Compound; Symmetry; Theory; Result
β-quartz GeO2; P6222; r2SCAN meta-GGA; "quadrupole coupling size (O) 8.72 MHz; highest NQR line (O) 2.59 MHz"
Zr4CuZn; P4/mcc; r2SCAN meta-GGA; "quadrupole coupling size (Cu) 8.34 MHz; highest NQR line (Cu) 4.17 MHz; field gradient Vzz (Zn) 4.52 ×10²¹ V/m²; field gradient's asymmetry (Zn) 0.00; quadrupole coupling size (Zn) 13.3 MHz; highest NQR line (Zn) 4.00 MHz"
Zn2Rb2OS2; C2/m; r2SCAN meta-GGA; "quadrupole coupling size (Zn) 17.4 MHz; highest NQR line (Zn) 4.90 MHz; field gradient Vzz (O) 10.3 ×10²¹ V/m²; field gradient's asymmetry (O) 0.15; quadrupole coupling size (O) 6.38 MHz; highest NQR line (O) 1.90 MHz"
GaPt6V; P4/mmm; r2SCAN meta-GGA; "quadrupole coupling size (Ga) 1.78 MHz; highest NQR line (Ga) 0.892 MHz"
Hf4MoPd; P4/mmm; r2SCAN meta-GGA; "quadrupole coupling size (Pd) 110 MHz; highest NQR line (Pd) 33.1 MHz"
Ba2HfTiO6; P4mm; r2SCAN meta-GGA; "quadrupole coupling size (Hf) 143 MHz; highest NQR line (Hf) 30.6 MHz; field gradient Vzz (Ti) 2.98 ×10²¹ V/m²; field gradient's asymmetry (Ti) 0.00; quadrupole coupling size (Ti) 17.8 MHz; highest NQR line (Ti) 3.82 MHz"
CuMg14VO16; Pmmm; r2SCAN+U; "quadrupole coupling size (V) 7.07 MHz; highest NQR line (V) 1.48 MHz"
VNaH3BP2O10; C2/c; r2SCAN+U; "quadrupole coupling size (V) 9.72 MHz; highest NQR line (V) 2.07 MHz; field gradient Vzz (B) -0.32 ×10²¹ V/m²; field gradient's asymmetry (B) 0.64; quadrupole coupling size (B) 0.317 MHz; highest NQR line (B) 0.169 MHz"
AlCuNiZr; P6_3mc; r2SCAN meta-GGA; "quadrupole coupling size (Ni) 2.83 MHz; highest NQR line (Ni) 1.42 MHz; field gradient Vzz (Cu) -0.45 ×10²¹ V/m²; field gradient's asymmetry (Cu) 0.00; quadrupole coupling size (Cu) 2.41 MHz; highest NQR line (Cu) 1.20 MHz"
Ni3MgCa2Ge4; P-4m2; r2SCAN meta-GGA; "quadrupole coupling size (Mg) 0.232 MHz; highest NQR line (Mg) 0.069 MHz"
Ga3InMg; P2_1/c; r2SCAN meta-GGA; "quadrupole coupling size (In) 99.9 MHz; highest NQR line (In) 15.6 MHz"
CuKF5; Immm; r2SCAN meta-GGA; "quadrupole coupling size (Cu) 22.9 MHz; highest NQR line (Cu) 11.5 MHz"
InZnAu5; Cmcm; r2SCAN meta-GGA; "quadrupole coupling size (In) 236 MHz; highest NQR line (In) 39.0 MHz"
RbKV2Cl8; R-3; r2SCAN+U+rVV10; "quadrupole coupling size (K) 0.254 MHz; highest NQR line (K) 0.127 MHz; field gradient Vzz (V) 0.128 ×10²¹ V/m²; field gradient's asymmetry (V) 0.00; quadrupole coupling size (V) 0.161 MHz; highest NQR line (V) 0.035 MHz"
ZnMnTiP3O12; Cc; r2SCAN+U; "quadrupole coupling size (Mn) 61.3 MHz; highest NQR line (Mn) 18.0 MHz; field gradient Vzz (Ti) -1.20 ×10²¹ V/m²; field gradient's asymmetry (Ti) 0.53; quadrupole coupling size (Ti) 7.14 MHz; highest NQR line (Ti) 1.49 MHz"
ZrScC; C2/m; r2SCAN meta-GGA; "quadrupole coupling size (Zr) 6.56 MHz; highest NQR line (Zr) 1.77 MHz"
Sc2Ti2Sn2O; I4/mmm; r2SCAN meta-GGA; "quadrupole coupling size (O) 0.512 MHz; highest NQR line (O) 0.136 MHz"
NiFe2Cr; I-4m2; r2SCAN meta-GGA; "quadrupole coupling size (Ni) 4.04 MHz; highest NQR line (Ni) 2.02 MHz"
ScCuSi2; Cmcm; r2SCAN meta-GGA; "quadrupole coupling size (Cu) 5.66 MHz; highest NQR line (Cu) 3.22 MHz"
Mg3MnNi2; Fd-3m; r2SCAN meta-GGA; "quadrupole coupling size (Mn) 32.6 MHz; highest NQR line (Mn) 9.78 MHz"
Rb2KAg3Bi2; R-3m; r2SCAN+rVV10; "quadrupole coupling size (Bi) 214 MHz; highest NQR line (Bi) 35.7 MHz"
CuHg2AlS4; I-4; r2SCAN meta-GGA; "quadrupole coupling size (Al) 1.00 MHz; highest NQR line (Al) 0.301 MHz; field gradient Vzz (S) -3.63 ×10²¹ V/m²; field gradient's asymmetry (S) 0.13; quadrupole coupling size (S) 6.09 MHz; highest NQR line (S) 3.05 MHz"
SnCr2Li2O6; Cmce; r2SCAN+U; "quadrupole coupling size (Cr) 9.76 MHz; highest NQR line (Cr) 5.08 MHz; field gradient Vzz (Sn) -12.0 ×10²¹ V/m²; field gradient's asymmetry (Sn) 0.76"
C3H11MnNO8P2; P-1; r2SCAN+U+rVV10; "quadrupole coupling size (Mn) 21.4 MHz; highest NQR line (Mn) 5.73 MHz"